Q: What does WC give for orthorhombic Ta$_{3}$Rh$_{5}$ (Cmmm) (-1.6% biaxial strain in the (001) plane)?
A: The density of states within about 0.2 eV of the Fermi energy is 0.817 states/eV per atom.

Task: estimate the MACE-MPA-0+D3(BJ) (machine-learned potential) result for trigonal LuScCu$_{2}$O$_{4}$ (P-3m1).
Answer: incompressibility 137 GPa

Q: What does DFT (PBEsol) give for rhombohedral Ga$_{6}$AlP$_{3}$As$_{4}$ (R3m)?
A: The elastic tensor component C$_{13}$ is 36.43 GPa, the elastic tensor component C$_{33}$ is 155.8 GPa, the elastic tensor component C$_{44}$ is 40.74 GPa, the Poisson's ratio (Hill) is 0.246, the theoretical Vickers hardness (H$_{v}$, empirical model) is 6.987 GPa and the polycrystalline P-wave velocity is 5.463 km/s.

Q: What does DFT (r2SCAN) give for vanadium aluminium carbide MAX phase (-1% uniaxial strain along [11-20])?
A: The lowest optical phonon frequency at Γ (imaginary shown as negative) is 111.7 cm⁻¹.

Q: What does DFT (PBEsol) give for monoclinic La$_{6}$Sb$_{2}$AsTe$_{3}$ (C2/m)?
A: The density of states within about 0.4 eV of the Fermi energy is 0.472 states/eV per atom, the VRH shear modulus G is 32.30 GPa, the isotropic Young's modulus in the Voigt–Reuss–Hill (VRH) scheme is 82.71 GPa, the highest phonon frequency at q = 0 for the cell used in the calculation is 160.9 cm⁻¹, the formation energy referenced to the P4/mmm phases of La$_{2}$AsTe and La$_{2}$SbTe is -2.079 meV/atom and the Poisson's ratio (Hill) is 0.280.

Task: estimate the PET-OMat-S (machine-learned potential) result for tetragonal BeAu$_{2}$SiTe$_{4}$ (I-4).
Answer: incompressibility 52 GPa

Task: estimate the PET-OMAD-S (machine-learned potential) result for tetragonal KAlS$_{2}$ (P-4m2).
Answer: formation energy from the elements -1.15 eV per atom

Q: What does hybrid DFT (HSE06) give for orthorhombic InAl$_{2}$N$_{3}$ (Cmc2$_{1}$)?
A: The theoretical bandgap energy is 3.52 eV.